Calculated properties

LDA gives Zn5SSe3Te [Imm2] (biaxial ε∥ = -1.5%, (001) plane) an E(ε) − E(0) of 2.410 meV atom⁻¹ and a mean in-plane stress (negative in compression) of -1.160 GPa.
MACE-MPA-0 (machine-learned potential) gives GeSi3 [Cmcm] (+4.5% uniaxial strain along [001], other dimensions held) an E(ε) − E(0) of 18.78 meV atom⁻¹ and a σ_uniaxial (tensile > 0) of 6.043 GPa.
MACE-MPA-0 (machine-learned potential) predicts that Pb2ZrTiO6 [Amm2] (biaxial ε∥ = +4.5%, (001) plane) has an E(ε) − E(0) of 41.80 meV atom⁻¹ and a mean in-plane stress (negative in compression) of 9.825 GPa.
GGA-PBEsol predicts that Y2Sc2InN5 [I4mm] (biaxial ε∥ = +1%, (001) plane) has an E(ε) − E(0) of 2.645 meV atom⁻¹ and a mean in-plane stress (negative in compression) of 3.305 GPa.
PET-OMAD-S (machine-learned potential) gives In2Ga2As3Sb [Cm] (biaxial ε∥ = -3%, (001) plane) an E(ε) − E(0) of 13.22 meV atom⁻¹ and a mean in-plane stress (negative in compression) of -2.683 GPa.
PET-OMat-S (machine-learned potential) predicts that Mg2ZnO3 [P-3m1] (-0.75% biaxial strain in the (0001) plane) has an E(ε) − E(0) of 1.244 meV atom⁻¹ and a mean in-plane stress (negative in compression) of -2.713 GPa.
r²SCAN gives Pb2SeTe [R-3m] (-0.5% biaxial strain in the (0001) plane) an E(ε) − E(0) of 0.350 meV atom⁻¹ and a mean in-plane stress (negative in compression) of -0.346 GPa.
MACE-MPA-0 (machine-learned potential) predicts that VPt2Si3 [Pmc2_1] (biaxial ε∥ = +1%, (001) plane) has an E(ε) − E(0) of 2.681 meV atom⁻¹ and a mean in-plane stress (negative in compression) of 2.905 GPa.
MACE-MPA-0 (machine-learned potential) predicts that wurtzite BeO ((0001) plane strained biaxially by +1%, remaining dimensions unchanged) has an E(ε) − E(0) of 2.140 meV atom⁻¹ and a mean in-plane stress (negative in compression) of 4.713 GPa.
PET-OMat-S (machine-learned potential) gives ScZnInO4 [R3m] ((0001) plane strained biaxially by +1.5%, remaining dimensions unchanged) an E(ε) − E(0) of 6.526 meV atom⁻¹ and a mean in-plane stress (negative in compression) of 5.107 GPa.
Vashishta (force field) gives coesite (SiO2) [C2/c] (-4.5% biaxial strain in the (001) plane) an E(ε) − E(0) of 14.82 meV atom⁻¹ and a mean in-plane stress (negative in compression) of -4.647 GPa.
GGA-PBE gives high-temperature clinoenstatite (MgSiO3) [C2/c] (biaxial ε∥ = +1%, (010) plane) an E(ε) − E(0) of 1.334 meV atom⁻¹ and a mean in-plane stress (negative in compression) of 2.294 GPa.
LAK gives rock-salt LaN (strained +3% in shear between [110] and [001]) an E(ε) − E(0) of 4.157 meV atom⁻¹ and a shearing stress of 2.322 GPa.
GGA-PBE predicts that ZrHfO4 [P-4m2] (+2.4% uniaxial strain along [110]) has an E(ε) − E(0) of 7.861 meV atom⁻¹ and a σ_uniaxial (tensile > 0) of 9.510 GPa.
GGA-PBE gives TiTaAl2 [P3m1] (biaxial ε∥ = +1.2%, (0001) plane) an E(ε) − E(0) of 3.468 meV atom⁻¹ and a mean in-plane stress (negative in compression) of 2.917 GPa.
PET-MAD-S 1.6 (machine-learned potential) predicts that TaNb4N5 [Cm] (ε_[001] = -1%, uniaxial) has an E(ε) − E(0) of 1.693 meV atom⁻¹ and a σ_uniaxial (tensile > 0) of -5.201 GPa.